Computed values

At the PBEsol level, the (100) surface plane of monoclinic Hf2Zr2AuCu (space group C2/m) (11.2 Å film) shows a γ_surf of 2.53 J m-2.
According to BLYP, the (100) surface plane of orthorhombic VWN2 (space group Imm2) (9.8 Å film) has a workfunction of 4.22 eV.
At the PBE level, the (11-20) surface plane of trigonal AgAlS2 (space group P3m1) (12.2 Å film) shows an ionization energy of 5.88 eV.
At the LDA level, the (110) surface of Fe3Si (space group Fm-3m) (5.9 Å film) shows a net magnetization of 1.40 μ_B/atom.